DFT results

SrTcO3 [C2/m], (100) surface, 18.2 Å film; DFT (LDA); electron affinity 3.23 eV
LiZrRhPb [F-43m], (110) surface, 11.5 Å film; HISS+SOC; electron affinity 3.01 eV